Simulation summary

## tetragonal Lu<sub>2</sub>LiI<sub>3</sub> (#139)
r2SCAN results
bulk modulus B: 21 GPa

## rhombohedral Bi<sub>4</sub>Pb<sub>3</sub>Te<sub>6</sub> (#166)
r2SCAN+rVV10 results
bulk modulus B: 39 GPa

## tetragonal MgCa<sub>3</sub>Te<sub>4</sub> (#139)
r2SCAN+rVV10 results
bulk modulus B: 43 GPa

## tetragonal InRu<sub>2</sub>Y<sub>2</sub> (#127)
r2SCAN results
bulk modulus B: 103 GPa